First-principles data

monoclinic ferric sulfate, transition: Curie by HSE06 fit to orders -> TC^MFA (HSE06 total-energy mapping) 38 K, HSE06 Weiss constant from a fit to ordered spin states -61 K, width of the magnon spectrum from mapping HSE06 energies of magnetic orders onto a spin model 5 meV [measured: Curie-Weiss temperature -82 K (monoclinic)]